Computed values

COOH adsorbed on Ru(0001) precovered with 9.8 O per nm², 1.02 nm² cell
functional: rev-vdW-DF2
net Bader charge on the adsorbate: -0.28 e
work function change on adsorption: -0.61 eV
highest harmonic wavenumber of the adsorbate: 3507 cm-1

baddeleyite (zirconium dioxide), substitutional Tc impurity at the Zr site (Tc_Zr), total spin moment of 2 μB in the +1 charge state and 3 μB in the 0 charge state
functional: DD-r2SCAN + one-dimensional multiphonon theory with HSE06 coupling
remark: from an extrapolated curve; other routes probably dominate; such values missed their lab check badly, and real capture can be far faster
direct multiphonon capture cross-section at 300 K (electron capture at charge +1): 1.7e-23 cm²

zinc-blende GaP (F-43m), Pd on Ga's site, net spin 2 μB at charge -1 and 1 μB at charge -2
functional: DFT-r2SCAN
remark: the spin is unsure; from an extrapolated curve; such barriers missed their lab check, and real ones can be far lower
classical capture barrier from the configuration-coordinate curves (electron capture at charge -1): 0.42 eV
classical capture barrier from the configuration-coordinate curves (hole capture at charge -2): 1.71 eV

CuAu-type In0.5Ga0.5As, substitutional Au impurity at the Ga site (Au_Ga), total spin moment of 0 μB in the 0 charge state and 1 μB in the -1 charge state
functional: DFT-r2SCAN
remark: the spin is unsure; such values missed their lab check
relaxation energy (charge 0, from the geometry of charge -1): 0.06 eV
Huang Rhys factor (charge 0, from the geometry of charge -1): 4.5
effective phonon energy (charge 0, along the 0/-1 configuration coordinate): 10 meV
relaxation energy (charge -1, from the geometry of charge 0): 0.06 eV
Huang Rhys factor (charge -1, from the geometry of charge 0): 4.7
effective phonon energy (charge -1, along the 0/-1 configuration coordinate): 11 meV

OSiMe3- and OH-terminated amorphous SiO2 (2.1 and 2.1 per nm², respectively), O atom (in C5H8O2; bonded to H and C; donating an H bond to O) of reacted acetylacetone (enol) (turned into C6H11O2 (with CH3 from the slab, on Si)), adsorption density 0.69 nm⁻²
functional: HSE06 ΔSCF on r2SCAN+rVV10 geometries
remark: not checked against measurements; one small patch, and a learned potential made the glass; the surface is metastable, as it has a lower form; other products may be lower
core-level O 1s binding-energy shift (relative to O bonded to H and C in gaseous Hacac): -0.94 eV

RuF3 adsorbed on Al/Ru-terminated RuAl(110)
functional: rev-vdW-DF2
zero-point energy change on adsorption: 0.06 eV
net Bader charge on the adsorbate: -1.35 e
work function change on adsorption (one adsorbate per 1.01 nm²): 1.02 eV
highest harmonic wavenumber of the adsorbate: 603 cm-1

gas-phase dissociation TiEt4⁻ → TiEt3⁻ (rearranged) + C2H5
functional: ωB97M-V//ωB97X-D3(BJ)
remark: not checked against measurements; a ground state's spin is unsure
dissociation energy at 0 K: 2.81 eV

gaseous Zr(NMe2)3(OSiH3), name: tris(dimethylamido)(siloxo)zirconium
functional: PBE0-D3(BJ)//ωB97X-D3(BJ)
remark: not checked against measurements
vertical ionization energy: 7.54 eV
adiabatic ionization energy: 6.87 eV

Mn substituted for W at the coincidence interface of tetragonal WSi2(110) and the Si-terminated 3C-SiC(111) surface, solute coverage 1 atom per 0.71 nm², 4:9 coincidence cell, 0.2° rotation, SiC strained -1.7% and -2.5%
functional: DFT-PBEsol
remark: not checked against measurements; an idealized interface, with no sites tried inside the SiC
segregation energy from a substitutional site in bulk WSi2 (negative if bound) (most stable site): -1.22 eV

amorphous In-Ga-Zn oxide (In:Ga:Zn = 10:1:1), O atom (bonded to 4 In; 3.68 Å from the defect) at interstitial H (charge +1; as a hydroxyl; nearest metals In at 2.8 Å, Zn at 2.8 Å, In at 2.9 Å, Ga at 3.4 Å and In at 3.7 Å)
functional: LAK on r2SCAN geometries
remark: such values missed their lab check; a learned potential made the glass; includes a lasting rearrangement of the glass
quadrupole coupling C_Q of ¹⁷O: -2.29 MHz

O vacancy with 2 N in place of 2 O beside it near the interface of amorphous Al2O3 on β-Ga2O3(-201), β-Ga2O3, 1.1 Å from interface 1
functional: HISS
remark: one site in one model; involves a charge at which two N have bonded as N2 or its anion; the defect moves or rebonds away from this site; includes a wider rearrangement of the stack; the same calculation in HSE06 missed its lab check
transition level above valence band of β-Ga2O3 (+6/+4): 2.40 eV

(001) surface of SnF4, ligand transfer F* + GeCl4 → Cl* + GeFCl3, which hands Cl to a top Sn atom (originally bonded to 6 F), periodic surface cell, 1.65 nm² in area
functional: HSE06-D3(BJ)//r2SCAN+rVV10
remark: not checked against measurements
adsorption energy before reaction (negative if bound): -0.36 eV
reaction energy (from the separated reactants to the separated products): -0.26 eV
reaction energy (from the separated reactants to the adsorbed products, before desorption): -0.72 eV
desorption energy of the gaseous product: 0.47 eV

ferroelectric Pca2_1 ZrO2(111) film sandwiched between Ru(0001) electrodes under short-circuit conditions, 6 cation planes thick, hcp Ru strained to fit the film, abrupt single-domain model, polarization counted from cubic fluorite, with 1/2 F added for each outermost cation at its top interface, at the bottom electrode
functional: PBEsol on r2SCAN+rVV10 geometries
remark: the same calculation in r2SCAN+rVV10 missed its lab check; rough, as the potential in the film isn't linear; includes any change in the interface's bonding
change in the electron barrier on polarization switching (pointing away from the electrode minus toward it): -0.14 eV

the gas-phase dissociation Ta(NEt)I3 → TaI3 + NEt
functional: CCSD(T)//ωB97X-D3(BJ)
remark: not checked against measurements; a ground state's spin is unsure
bond dissociation energy at 0 K: 6.48 eV

orthorhombic hafnia (Pca2_1, No. 29), missing O atom neighboring a substitutional Y impurity at the Hf site (V_O–Y_Hf), charge +2, spin 1/2, on the O site with 3 Hf at a mean 2.10 Å, about C1 symmetry, nucleus: Hf with 7 O at 2.05 to 2.21 Å, 2.13 Å from the atom with the most spin
functional: DFT-HSE06
remark: the electron may be partly the host's own; the isotropic part lacks core polarization
principal ¹⁷⁷Hf hyperfine value (smallest in size): -21.2 MHz
principal ¹⁷⁷Hf hyperfine value (middle in size): -22.7 MHz
principal ¹⁷⁷Hf hyperfine value (largest in size): -24.0 MHz

formation of CH3B(CH3)SiCl2CH3 from B(CH3)3 and SiCl2 via gas-phase insertion
functional: r2SCAN-D4 on a saddle from the learned potential OrbMol-v2
remark: not checked against measurements; DFT didn't confirm this saddle
transition-state electronic energy relative to the separated reactants (singlet path): -30.7 kJ/mol

decomposition of adsorbed HCOOH to adsorbed HCO and adsorbed OH on Mo(321) with 10.8 preadsorbed F atoms per nm², slab area 1.11 × 10⁻¹⁴ cm² per cell
functional: rev-vdW-DF2
remark: this method missed its lab check on clean surfaces' barriers
activation barrier from the adsorbed reactant: 0.41 eV
energy of the transition state less that on the clean surface, both relative to the gas: 1.29 eV

reaction Co(iPr-amd)2(g) + 9/5 SiH(CH3)3(g) → Co(s) + 9/5 Si(CH3)3(N(C(CH3)(NCH(CH3)2))(CH(CH3)2))(g) + 2/5 HCN(g) + 6/5 CH4(g), iPr-amd: N,N'-diisopropylacetamidinate
functional: optB88-vdW//rev-vdW-DF2
remark: this method missed its lab check, putting depositions too far uphill
electronic reaction energy: -2.07 eV
reaction free energy with each gas at 1 bar (200 °C): -2.33 eV
reaction free energy with each gas at 1 bar (300 °C): -2.40 eV
reaction free energy with each gas at 1 bar (400 °C): -2.47 eV

a Si dangling bond (backed by three Si) with added F near the interface of HfO2/SiO2 on Si(001), 0.6 Å into the Si from interface 1, the upper (001) face of Si against SiO2
functional: DFT-r2SCAN
remark: one site in one model; the site was built around H, so may be tight; a lower structure may be missing; not checked against measurements
binding energy (positive if bound) relative to a free F atom (charge 0 before and after): 5.77 eV
binding energy (positive if bound) relative to a free F atom (Fermi level at the VBM of Si): 5.77 eV
binding energy (positive if bound) relative to a free F atom (Fermi level at mid-gap of Si): 5.77 eV
binding energy (positive if bound) relative to a free F atom (Fermi level at the CBM of Si): 5.57 eV

hexagonal rhenium (P6_3/mmc, No. 194), dissolved Ge
functional: PBEsol on r2SCAN geometries
remark: the same calculation in r2SCAN missed its lab check on differences between solutes
equilibrium activation energy of diffusion by vacancies, from its most stable site: 4.87 eV

bare rutile GeO2(110) slab, etch step CHF3(g) → CHF2 (on 1 O) + F (on 1 Ge) (CHF3 breaking its C-F bond), simulation box with 1.07 nm² in-plane area
functional: r2SCAN+rVV10
remark: sensitive to the slab's thickness
change in the cell's outward dipole (with the products adsorbed, from the surface before the step): 0.00 e Å

rhombohedral indium gallium zinc oxide (R3m, No. 160), substitutional Pt impurity at the Zn site (Pt_Zn), ordered structure, charge state +2, 2 unpaired electrons
functional: HSE06 (partly with r2SCAN force constants) + T-matrix
remark: not checked against measurements; the defect's scattering is probably a little low; a charged defect's resonance can depend on the cell's size; leaves out scattering by the defect's spin or reorientation; the real, disordered material conducts heat much less well
lowest resonant phonon-scattering frequency (sharp or broad, from the scattering phase shifts): 1.4 THz

aqueous etching of the Hf–O linkage of the cluster Hf(OH)3-OTi(OH)3, a model of doped or mixed HfO2, by H3PO4, pathway with the entering group first bound to the metal, at 1 M etchant with 3 more explicit waters
functional: ωB97M-V/C-PCM//B3LYP-D4
remark: this method missed its lab check; the change with temperature is unreliable; the metal has fewer neighbors than in many solids, so may react far more easily than its film; the metal may hold too few waters; ωB97M-V's barriers on metals are below measured ones; forms with a further bridge, which can be much lower, were left out
log10 of the Eyring rate per bond in s⁻¹ (80 °C, 1 mol/L of etchant): -1.1
log10 of the Eyring rate per bond in s⁻¹ (160 °C, 1 mol/L of etchant): 1.1

tetragonal ordered Mg0.5Zn0.5Se (P-4m2, No. 115), substitutional Ni impurity at the Zn site (Ni_Zn), ordered phase of the alloy
functional: r2SCAN+rVV10 with HSE06 band edges
remark: a further charge may be stable; this method missed its lab check
highest stable charge: 1 e
lowest stable charge: -1 e

wz-AlN:Be,Hf with 8.33% Be and 8.33% Hf as percentages of all cation sites, fully relaxed, single Al40Be4Hf4N48 SQS
functional: HSE06 on r2SCAN+rVV10 geometries
remark: this method missed its lab check
calculated band gap (counting any defect levels): 4.0 eV

amorphous 4:2:3 indium-gallium-zinc oxide, Ga atom (neighbours O at 1.88 and 1.90 Å; H at 1.62 Å; nearest metal Zn at 3.07 Å; 1.62 Å from the defect) with the most spin in its sphere at an O vacancy with one H 2.8 Å away (charge 0; as H on metal; the missing O was bonded to 2 In and 1 Ga; the metals nearest to the vacant site are Ga at 1.8 Å, Ga at 2.3 Å, In at 2.4 Å, Zn at 2.5 Å and In at 2.9 Å)
functional: LAK on r2SCAN geometries
remark: not checked against measurements; a learned potential made the glass; it may ionize in a larger cell; the isotropic part lacks core polarization; this form is never the stable one in HSE06
isotropic ⁶⁹Ga hyperfine coupling: 2705 MHz
principal ⁶⁹Ga hyperfine value (smallest in size): 2618 MHz
principal ⁶⁹Ga hyperfine value (middle in size): 2624 MHz
principal ⁶⁹Ga hyperfine value (largest in size): 2874 MHz

reaction Rh(MeCp)(chd)* → Rh(cyclo[CH2CHCHCHCHCH])(MeCp)* + H* on Rh(211) precovered with 1.7 (MeCp) per nm², 1.78 nm² cell, chd: 1,3-cyclohexadiene
functional: rev-vdW-DF2
remark: this method missed its lab check on clean surfaces' barriers; an adsorbed state may be short-lived; the layer has a lower arrangement that the search missed; the barrier may be too high, as the path starts above the reactants' lowest state; the saddle has no imaginary mode on a rigid slab; DFT didn't follow the whole path
activation barrier from the adsorbed reactant: 1.05 eV

interstitial O near the interface of HfO2/SiO2 on Si0.5Ge0.5(001) strained to Si, 0.1 Å into the amorphous SiO2 from interface 1, the upper (001) face of Si0.5Ge0.5 against SiO2, bonded to 2 Si at charge 0, bonded to 2 Si at charge -2
functional: TASK
remark: one site in one model; one charge is only metastable; the defect moves or rebonds away from this site; not converged with the cell's size; the same calculation in HSE06 missed its lab check
transition level above valence band of Si0.5Ge0.5 (0/-1): 1.71 eV
transition level above valence band of Si0.5Ge0.5 (0/-2): 1.27 eV
transition level above valence band of Si0.5Ge0.5 (-1/-2): 0.83 eV

amorphous Al2O3 bearing 7.2 OH groups per square nanometer, O atom (bonded to P, and to Al of the surface) of intact adsorbed BuPO3H2, adsorption density 0.45 nm⁻²
functional: PBEsol ΔSCF on r2SCAN+rVV10 geometries
remark: not checked against measurements; one small patch, and a learned potential made the glass; the surface is metastable, as it has a lower form
core-level O 1s binding-energy shift (relative to O bonded to P in gaseous BuPO3H2): 0.51 eV

bare anatase TiO2(101), ordered monolayer of the alcohol C10H5F17O (R-OH → RO* + H*, R = 1H,1H,2H,2H-perfluorodecyl, H* on a surface anion)
functional: BEEF-vdW on rev-vdW-DF2 geometries
remark: not checked against measurements; a small difference, which magnifies errors; at one density or more, protons moved, so the layer isn't quite the equation's product
reaction energy per added molecule (on going from 2.07 to 2.58 per nm², negative if favourable): -2.3 eV
reaction energy per added molecule (on going from 2.58 to 3.45 per nm², negative if favourable): -1.8 eV

amorphous 1:1:4 indium-gallium-zinc oxide, Zn atom (bonded to 4 O; 2.53 Å from the defect) at interstitial H (charge -1; as a hydroxyl; nearest metals Zn at 2.5 Å, Zn at 2.7 Å, Zn at 2.8 Å, Zn at 2.8 Å and Ga at 3.0 Å)
functional: LAK on r2SCAN geometries
remark: such values missed their lab check; a learned potential made the glass; metals trap two of the electrons, and in HSE06 such forms are almost never as stable as charge +1
quadrupole coupling C_Q of ⁶⁷Zn: 48.8 MHz

HfS2 (P-3m1) with 5.56% of the S sites occupied by Cl (1.7×10²¹ cm⁻³), layered bulk, neutral dopants in a periodic supercell, undoped r2SCAN+rVV10 lattice parameters, without SOC
functional: r2SCAN on r2SCAN+rVV10 geometries
remark: not checked against measurements
Fermi level above the conduction band edge (undoped host with as many electrons in rigid bands): 0.186 eV
density of states at the Fermi level (undoped host with as many electrons in rigid bands): 1.6e+22 per eV per cm³